amorphous SiO2 with 4.1 OH per nm², reaction [C10H22Si]H* + RuO4 → [C10H22Si]ORuO2(OH)* at a full inhibitor layer of (dimethylamino)dimethyl(octyl)silane (bound by SiMe2(nOct)(NMe2) + H* → SiC10H23* + C2H7N; 2.8 per nm²), 1.45 nm² cell; rev-vdW-DF2//r2SCAN+rVV10 (remark: not checked against measurements; one patch of a glass that a learned potential made; the reference layer relaxed to a lower form; the slab has a lower form); transition-state level, with the zero of energy at the separated reactants: 0.54 eV; activation energy Ea referenced to the adsorbed state: 1.03 eV; energy change of reaction from isolated reactants to adsorbed products: -0.95 eV